trigonal InAlNSb [P3m1]; SevenNet-0 (machine-learned potential) (remark: without LO-TO splitting); top optical phonon: 529 cm⁻¹
rhombohedral MgHgSn2O6 [R3]; MACE-MPA-0 (machine-learned potential) (remark: without LO-TO splitting); top optical phonon: 583 cm⁻¹